DFT results

Task: estimate the PET-OMat-S (machine-learned potential) result for a Cu<sub>2</sub>Sn<sub>3</sub>(0001) slab (No. 167) (10.5 Å film).
Answer: E<sub>surf</sub> 0.7 J m⁻²

Q: What does r²SCAN give for a Pt<sub>2</sub>PdSn<sub>6</sub>(10-10) slab (No. 164) (15.7 Å film) (remark: doubtful: it includes the strain energy of another functional's geometry)?
A: The E<sub>surf</sub> is 0.8 J m⁻².

Task: estimate the r²SCAN+D3(BJ)+SOC result for a TaB<sub>2</sub>(1 1 0) slab (No. 141) (11.2 Å film) (remark: doubtful: it includes the strain energy of another functional's geometry).
Answer: E<sub>surf</sub> 2.3 J m⁻²

Task: estimate the HSE result for SnSi<sub>6</sub>C<sub>4</sub>Ge<sub>3</sub> (No. 1).
Answer: density of states within about 0.4 eV of the Fermi energy 0.109 states/eV per atom

Task: estimate the r²SCAN result for a lead atom occupying a silver lattice site (PbAg) in RbAg<sub>2</sub>PS<sub>2</sub>Se<sub>2</sub> (No. 5) (1 in 8).
Answer: substitutional energy 0.7 eV

Task: estimate the HSEsol result for ScSbS2 (C2/c).
Answer: calculated energy gap 0.0 eV

Q: What does LDA give for a TiAl<sub>2</sub>(0 1 0) slab (No. 59) (7.5 Å film)?
A: The vacuum work function is 4.0 eV.

Task: estimate the HISS result for a LiYS<sub>2</sub>(1 1 0) slab (No. 141) (9.5 Å film).
Answer: calculated E<sub>g</sub>^dir 3.099 eV

Task: estimate the r²SCAN+rVV10 result for a HfAuIn(11-20) slab (No. 187) (7.0 Å film).
Answer: density of states within about 0.2 eV of the Fermi energy 0.780 states/eV per atom

Task: estimate the BLYP result for MgHf<sub>3</sub>Ti<sub>2</sub>Ni<sub>6</sub> (No. 71).
Answer: density of states within about 0.4 eV of the Fermi energy 0.886 states/eV per atom

Task: estimate the r²SCAN result for an iridium atom occupying a cobalt lattice site (IrCo) (8-fold site) in FeCo<sub>4</sub>Ga<sub>3</sub> (No. 166) (1 in 16).
Answer: cell length a 4.040 Å, unit-cell parameter c 19.93 Å, average bond length at the dopant site (8 nearest neighbors) 2.534 Å and ΔV/V (per-atom volumes) 1.514 %

Task: estimate the GGA-PBEsol result for a NbRu<sub>3</sub>Ni<sub>2</sub>Al<sub>4</sub>(0 1 0) slab (No. 38) (4.2 Å film).
Answer: calculated energy gap 0.0 eV

Q: What does vdW-DF-C09 give for a 2D form of SnGeSe<sub>2</sub> (No. 11) (1 layer) (remark: doubtful: it includes the strain energy of another functional's geometry)?
A: The formation energy from the elements is -0.2 eV per atom.

Task: estimate the HSE result for neutral antisite nitrogen on the carbon sublattice (NC) in Ta<sub>4</sub>CN (No. 12) (36-atom cell, from the pure elements) (remark: doubtful: it includes the strain energy of another functional's geometry).
Answer: energy of formation -0.3 eV

Task: estimate the AM05 result for a ruthenium atom occupying a cobalt lattice site (RuCo) in RhCoAl<sub>2</sub> (No. 225) (1 in 8) (remark: doubtful).
Answer: substitutional energy -0.4 eV

Task: estimate the r²SCAN result for a germanium atom occupying a tin lattice site (GeSn) (site 2 of 2) in SnSi<sub>3</sub> (No. 156) (1 in 8).
Answer: density of states within about 0.4 eV of the Fermi energy 0.065 states/eV per atom

Task: estimate the r²SCAN result for Ag substituting for Sn in MnCo2Sn (Fm-3m) (1 in 8).
Answer: density of states within about 0.4 eV of the Fermi energy 0.625 states/eV per atom, spin polarization around the Fermi energy -15.06 %, cell spin magnetic moment 43.3 μB and largest local spin magnetic moment μ<sub>spin</sub> 3.462 μB

Q: What does r²SCAN give for a Cs<sub>3</sub>K<sub>2</sub>AuAs<sub>2</sub>(11-20) slab (No. 166) (6.0 Å film)?
A: The E<sub>surf</sub> is 0.2 J m⁻².

Q: What does MACE-MPA-0 (machine-learned potential) give for neutral antisite ruthenium on the tantalum sublattice (RuTa) in TaRuP (No. 62) (24-atom cell, from the pure elements)?
A: The energy of formation is 1.2 eV.

Task: estimate the GGA-PBEsol result for a chromium atom occupying a copper lattice site (CrCu) in Cu<sub>2</sub>NiZnTe<sub>4</sub> (No. 121) (1 in 8).
Answer: substitutional energy 0.8 eV

Q: What does r²SCAN+D3(BJ) give for a 2D form of BiGaSnTe (No. 160) (2 layers)?
A: The mean distance to the closest neighbouring atom is 2.703 Å, the thickness between the outermost atoms is 13.78 Å and the mean spacing of neighbouring layers is 8.562 Å.

Q: What does HSE give for a Zr<sub>2</sub>VN<sub>2</sub>(1 1 0) slab (No. 12) (4.1 Å film) (remark: doubtful: it includes the strain energy of another functional's geometry)?
A: The E<sub>surf</sub> is 2.5 J m⁻².

Q: What does GGA-PBEsol give for Sr<sub>2</sub>AlGeAs (No. 11)?
A: The incompressibility is 32 GPa.

Q: What does LDA give for BaPd4B (Pnma) (remark: doubtful: it includes the strain energy of another functional's geometry)?
A: The formation energy from the elements is -0.5 eV per atom.

Q: What does optPBE-vdW give for a Pt<sub>7</sub>ZnSi<sub>2</sub>(1 0 0) slab (No. 139) (7.9 Å film)?
A: The vacuum work function is 5.3 eV.

Q: What does SevenNet-0 (machine-learned potential) give for a neutral copper vacancy (VCu) in Y<sub>2</sub>MnCuC (No. 123) (30-atom cell, from the pure elements) (remark: not the ground state)?
A: The energy of formation is 0.2 eV.

Q: What does N12 give for a (001) film of Au6Cu5In (about 13 Å thick ({110} on the underlying cubic axes), with Pt for the outermost Au)?
A: The density of states within about 0.2 eV of the Fermi energy is 0.326 states/eV per atom.

Q: What does r²SCAN give for HgAl<sub>3</sub>GaSb<sub>4</sub>Te (No. 6)?
A: The average distance from Ga to its 4 nearest neighbors is 2.678 Å and the average distance from Al to its 4 nearest neighbors is 2.679 Å.

Q: What does r²SCAN give for a TiMo<sub>6</sub>(1 0 0) slab (No. 69) (7.8 Å film)?
A: The density of states within about 0.2 eV of the Fermi energy is 0.927 states/eV per atom.

Q: What does HISS give for a Ba<sub>5</sub>Ag(1 0 1) slab (No. 123) (8.1 Å film)?
A: The density of states within about 0.2 eV of the Fermi energy is 1.604 states/eV per atom.

Task: estimate the r²SCAN result for an aluminum atom occupying a zinc lattice site (AlZn) in Cu<sub>3</sub>Zn (No. 194) (1 in 6).
Answer: substitutional energy -0.5 eV

Q: What does HSE give for neutral interstitial carbon (C<sub>i</sub>) in Ba<sub>2</sub>Pd<sub>6</sub>SiP (No. 166) (30-atom cell)?
A: The density of states within about 0.4 eV of the Fermi energy is 0.252 states/eV per atom.